DFT results

We ran DFT (r2SCAN) on Co(Cu) in T′-phase lanthanum cuprate (sublattice concentration 1/5) and found that its electronic DOS in a window of about ±0.4 eV centered on the Fermi energy is 0.127 states/eV per atom, its electron spin polarization in an energy window around EF is -31.21 %, its total spin magnetic moment of the cell is 3.141 μ_B and its highest spin magnetic moment among all atomic sites is 2.021 μ_B.
When V3MgO4F4 (space group Pm) is calculated with DFT (PBEsol), the strong optical absorption onset E_onset at 10 μm⁻¹ is 0.425 eV, the optical reflectivity at a wavelength of 589 nm is 8.931 %, the real part of the complex refractive index at 589 nm is 1.579, the imaginary refractive index (589 nm) is 0.533, the real part of the complex refractive index at 193 nm is 2.018 and the imaginary refractive index (193 nm) is 0.912.
We ran HISS on Sc3PdAg2 (space group P4/mmm) and found that its electronic DOS in a window of about ±0.2 eV centered on the Fermi energy is 0.573 states/eV per atom.
When neutral V(Y) (4-fold site) in PtRh2Y5 (space group Fmmm) (32-site supercell, all Δμ = 0 relative to the elemental phases) is calculated with DFT (r2SCAN), the E_form is 1.46 eV.
When Sn(Ge) in MnLaGe (space group P4/nmm) (sublattice concentration 1/8) is calculated with DFT (r2SCAN), the ΔE_sub is 0.31 eV.
We ran DFT (r2SCAN) on Al4AgNi3(11-20) surface (space group R3m) (film thickness 4.1 Å) (remark: doubtful: the cells may differ in a second way, such as a distortion that only some of them made, so their differences needn't come from the stated change) and found that its electronic DOS in a window of about ±0.2 eV centered on the Fermi energy is 0.542 states/eV per atom, its electron spin polarization in an energy window around EF is -27.29 % and its highest spin magnetic moment among all atomic sites is 0.909 μ_B.
We ran r²SCAN+rVV10 on Cl(S) (4-fold site) in Co2BaS3 (space group Cmcm) (sublattice concentration 1/12) (remark: doubtful: it includes the strain energy of another functional's geometry) and found that its ΔE_sub is 0.44 eV.
We ran r²SCAN+rVV10 on NiLaGeN(100) surface (space group P4/nmm) (film thickness 7.6 Å) and found that its surface energy σ is 1.60 J/m².
We ran hybrid DFT (HSE06) on As(Sb) in PtZr6Sb2 (space group P31m) (sublattice concentration 1/12) and found that its electronic DOS in a window of about ±0.4 eV centered on the Fermi energy is 0.492 states/eV per atom.
When Co2MnSe6 (space group C2/m) is calculated with r²SCAN+rVV10, the magnetic moment per atom is 0.31 Bohr magnetons per atom.
We ran optB88-vdW on Rh3Ta(0001) surface (space group P63/mmc) (film thickness 4.4 Å) (remark: doubtful: it includes the strain energy of another functional's geometry) and found that its surface energy σ is 2.43 J/m².
When InIr4Y5(110) surface (space group P4/mmm) (film thickness 7.1 Å) is calculated with DFT (r2SCAN), the electron work function is 3.58 eV.